We ran transition-state theory on rev-vdW-DF2//r²SCAN+rVV10 on the reaction N-H* + MoCl5 → N-MoCl4* + HCl at a full inhibitor layer of 2,2,6,6-tetramethyl-3,5-heptanedione (enol) (bound by Hthd + NH2* → C11H19O2* + NH3; 1.7 per nm²), less one molecule per cell, on amorphous Si3N4, surface groups: 4.3 NH2/nm² + 4.3 NH/nm² (1.16 nm² slab cell, gas phase at 10 Pa) (remark: not checked against measurements; an unconfirmed saddle; its edge-sharing tetrahedra may be unusually reactive; one patch of a glass that a learned potential made; the reference layer relaxed to a lower form; the slab has a lower form; with estimated vibrations) and found that its log10(k_−1/s⁻¹) for the reverse step at 400 °C is 10.3 and its log10 of the probability of reaction per gas-surface collision at 400 °C is -0.8.
We ran B2GP-PLYP-D3(BJ)//ωB97X-D3(BJ) on BCl⁻ formation from gaseous BCl(NH3) by electron-induced dipolar dissociation with loss of NH3⁺ (remark: not checked against measurements) and found that its thermochemical reaction threshold ΔE(0 K) is 10.34 eV.
We ran binary-encounter-Bethe (BEB) theory on Hartree-Fock orbitals with an ωB97M-V threshold on gaseous GaH2Cl (name: chlorodihydridogallium) (remark: not checked against measurements) and found that its total ionisation cross section σ_ion for 12 eV electrons is 0.118 Å², its total ionisation cross section σ_ion for 15 eV electrons is 1.03 Å², its total ionisation cross section σ_ion for 20 eV electrons is 2.79 Å², its total ionisation cross section σ_ion for 30 eV electrons is 5.00 Å², its total ionisation cross section σ_ion for 50 eV electrons is 6.66 Å² and its total ionisation cross section σ_ion for 70 eV electrons is 6.94 Å².
When SiH2(NEt2)2 adsorbed on dried amorphous SiO2, with strained, exposed Si and 1.4 free OH per nm² (intact molecule, surface coverage 0.69 nm^-2) is calculated with r²SCAN+rVV10 (remark: one small patch, and a learned potential made the glass; the surface is metastable, as it has a lower form; at best metastable, as a reacted form is lower in r2SCAN+rVV10), the surface deformation energy is 1.31 eV, the deformation energy of the adsorbate is 0.57 eV, the interaction energy (E_int) of the distorted fragments, adsorbate and surface is -3.68 eV and the nonlocal vdW term of the adsorption energy is -0.65 eV.
We ran ωB97M-V/C-PCM//B3LYP-D4 on the splitting of Si(OH)2F-OH at its Si-O bond by HF2⁻ dissolved in water (with 3 extra explicit water molecules and 1 M etchant, via an associative route) (remark: this method missed its lab check) and found that its relative free energy of the product complex (PC) at 25 °C, with the sum of the isolated reactants set to zero is -18.1 kJ mol⁻¹.
We ran LDA on r²SCAN+rVV10 geometries on the (10-10) 180° domain wall in wurtzite Ga0.917Y0.083N (IDB* (zigzag) domain wall, one random supercell of 216 sites, no configurational averaging) (remark: not checked against measurements) and found that its γ_DW is 264 mJ/m² and its average Peierls-type barrier for one-step motion of a flat domain wall is 526 mJ/m².
We ran hybrid DFT (HSE06) on interstitial H near the interface of Si3N4 on the polar faces of Al0.25Ga0.75N (3.6 Å into the Al0.25Ga0.75N from interface 1, the metal face, (0001), of Al0.25Ga0.75N against Si3N4, bonded to 1 N at charge +1, bonded to 1 Al + 2 Ga at charge -1, Fermi level at the VBM of Al0.25Ga0.75N, against H2 molecules) (remark: one site in one model; the H stays a proton, with its electrons on the stack's own atoms; not checked against measurements) and found that its formation energy (q = 0) is 2.47 eV.
We ran DFT (r2SCAN) on V_O defect in the interface region of a-Al2O3 on a-InGaZn4O7 (5.2 Å into the amorphous Al2O3 from interface 1, total charge +2, reaction: H in the O vacancy + H on a nearby anion → the vacancy + H2) (remark: one path at one site in one model; an end point may not be fully relaxed; may include a change elsewhere in the stack; more than one step, with one saddle converged; the reactants have a lower arrangement; not checked against measurements) and found that its forward activation energy is 0.02 eV.
We ran r²SCAN ΔSCF on the vacancy–F complex (V_Ga–F_i) in wurtzite GaN [P63mc] (charge -2, atom: N with 3 Ga at 1.84 Å, 2.6 Å from the defect) (remark: such values missed their lab check) and found that its ΔBE(N 1s) vs. defect-free bulk is -2.28 eV, its initial-state contribution to the N 1s core-level shift relative to the perfect crystal is -2.34 eV and its final-state term of the N 1s CLS (referenced to the defect-free bulk) is 0.06 eV.
We ran scalar-relativistic CCSD(T) on an isolated pair of neutral Na and Xe atoms (lowest electronic state found, relative to the separate atoms) (remark: not checked against measurements) and found that its pair interaction energy at an interatomic distance of 2 Å is 4.116 eV, its pair interaction energy at an interatomic distance of 2.2 Å is 2.158 eV, its pair interaction energy at an interatomic distance of 2.4 Å is 1.149 eV, its pair interaction energy at an interatomic distance of 2.6 Å is 0.632 eV, its pair interaction energy at an interatomic distance of 2.8 Å is 0.364 eV and its pair interaction energy at an interatomic distance of 3 Å is 0.221 eV.
When pseudomorphic Ir on V(110) is calculated with r²SCAN+rVV10, the lower principal misfit strain (positive if stretched) (against its own fcc (111)) is -10.4 %, the higher principal misfit strain (positive if stretched) (against its own fcc (111)) is 9.7 % and the lattice mismatch strain of the film against bcc (110) at the same volume per atom (positive if the film is stretched) is -2.2 %.
When o-Hf0.75Zr0.25O2 (Pca2₁, polar) with 1.56% of O sites vacant and uncompensated (mechanically free, single Hf24Zr8O63 SQS, monodomain, long axis as 1, polarization as 3, sign of P taken from the fluorite reference) is calculated with r²SCAN+rVV10 (remark: not checked against measurements), the second-order elastic constant C11 is 398 GPa, the second-order elastic constant C22 is 403 GPa, the second-order elastic constant C33 is 382 GPa, the second-order elastic constant C23 is 129 GPa, the second-order elastic constant C13 is 117 GPa and the second-order elastic constant C12 is 156 GPa.
We ran PBE0-D3(BJ)//ωB97X-D3(BJ) on H atom elimination upon electron attachment to isolated HCOCl yielding ClCO⁻ as fragments held weakly together (remark: not checked against measurements) and found that its thermochemical reaction threshold ΔE(0 K) is 0.74 eV.
When the Mo_Co defect 0.9 Å beneath the Co/Si-terminated (100) surface of CoSi is calculated with rev-vdW-DF2 (remark: this method missed its lab check on pure metals), the energy change on moving the impurity to this site from an equivalent site 4.3 Å below the surface is -0.88 eV.
We ran LAK on r²SCAN geometries on an O atom (bonded to 1 In, 2 Ga and 1 Zn; 2.74 Å from the defect) at an O vacancy (charge +2; the missing O was bonded to 2 In and 2 Ga; nearest metals Ga at 2.2 Å, In at 2.3 Å, Ga at 2.3 Å, In at 2.7 Å and Zn at 3.0 Å) in InGaZnO4 (amorphous) (remark: such values missed their lab check; a learned potential made the glass; includes a lasting rearrangement of the glass) and found that its nuclear quadrupole coupling constant C_Q of ¹⁷O is -3.26 MHz.
We ran DFT (r2SCAN) on low-density a-SiO2 with one extra Na atom (q = 0, cell-to-cell mean) (remark: the glass is a bond-switching model; charge or spin leaves the guest in some cells) and found that its Bader charge of Na at the transition state of migration is 0.67 e, its total spin moment at the transition state (TS) of the hop is 1 Bohr magnetons, its shortest interatomic distance to Na at the migration transition state is 2.51 Å and its network deformation energy of the glass in the activated state of the diffusion hop is 1.40 eV.